Compound  Space group  Theory  Rigidity modulus [GPa]  Young's modulus E [GPa]
MgCu2Si  Fm-3m  DFT-r2SCAN  18  53